Calculated properties

1. monoclinic HfO2(-111) fluorinated to 18.3 F atoms/nm², surface Hf atom (bonded to 3 O and 4 F, and to N of the adsorbate; 2.0 Å below the adsorbate-free surface's top heavy atom) beside intact adsorbed HNMe2, surface coverage 0.76 nm⁻²: r2SCAN+rVV10 (remark: the surface is metastable, as it has a lower form; a bond of the surface opens) min. Hf-O bond distance 1.95 Å, maximum bond distance r_max(Hf–O) 2.30 Å, min. Hf-F bond distance 2.05 Å, maximum bond distance r_max(Hf–F) 2.37 Å, Hf–N bond length to the adsorbate 2.47 Å